Calculated properties

Within MACE-MPA-0 (machine-learned potential), NbZrV<sub>2</sub>Si<sub>4</sub> (Pmm2) (at 8 GPa) is found to have a volume per atom of 14.4 Å³/atom.

LuTa3O9 (P21/m) was studied in PET-OMAD-S (machine-learned potential), where its volume per atom equals 12.4 Å³/atom.

LiPtCdGa (F-43m) was studied in PBEsol, where its electronic DOS in a window of about ±0.2 eV centered on the Fermi energy equals 0.289 states/eV per atom, its average v<sub>F</sub> equals 11.01 10⁵ m/s, its shear modulus (VRH average) equals 26.21 GPa, its Hill Young's modulus E<sub>H</sub> equals 72.92 GPa, its second-order elastic constant C<sub>11</sub> equals 122.8 GPa and its second-order elastic constant C<sub>12</sub> equals 105.7 GPa.

A sheet of Sc2Te3 (+2% uniaxial strain along a shortest lattice vector, other dimensions held) was studied in PBE, where its mean distance to the closest neighbouring atom equals 2.890 Å, its vertical distance between the top and bottom atoms equals 6.838 Å, its shortest bond length from Te to its first coordination sphere equals 2.848 Å and its longest center-to-vertex distance in the Te coordination polyhedron equals 3.089 Å.